First-principles data

crystal, symmetry, method, remark, result
ordered ZnS₀.₁₂₅Se₀.₈₇₅, #156, r2SCAN, -, density 5.144 g/cm³; mean distance to the nearest neighbour 2.429 Å; lattice constant a 3.976 Å; lattice constant c 26.12 Å; mean distance from the Zn site to its 4 nearest neighbours 2.440 Å
ZnAgBa₄, #123, PBEsol, without LO-TO splitting, highest zone-center phonon frequency 108 cm-1
Al₅N₂As₃, #8, r2SCAN, -, formation energy -0.75 eV/atom
TaTi₅, #2, EAM (force field), -, lowest optical phonon at the zone centre (negative if imaginary) 41.91 cm⁻¹
Cu₃Li₂KP₂, #166, PET-OMAD-S (machine-learned potential), -, shear modulus (Hill average) 23.00 GPa; Young's modulus (Hill average) 58.39 GPa; elastic constant C11 73.11 GPa; elastic constant C12 37.09 GPa; elastic constant C13 29.65 GPa; elastic constant C33 50.73 GPa
InNb₂C, #160, HSE06, -, volume 15.6 Å³/atom
Cu2In2STeSe2, C2, LDA, -, energy of mixing from Cu2In2SSe3 and Cu2In2STe3 in the C2 structure 4.067 meV/atom
ordered In₀.₇₅Ga₀.₂₅Sb, #115, PET-OMat-S (machine-learned potential), -, volume 34.9 Å³/atom
InTlCuAgTe₄, #82, PET-OMat-S (machine-learned potential), -, formation energy -0.21 eV/atom
WCo2B4, Immm, PBEsol, -, elastic Debye temperature 725.9 K
chalcopyrite InAuTe₂, -, r2SCAN, -, lattice constant a 6.440 Å; lattice constant c 12.87 Å; density 7.056 g/cm³; mean distance to the nearest neighbour 2.765 Å
AgBaAsO₄, #63, PET-OMat-S (machine-learned potential), -, volume 17.6 Å³/atom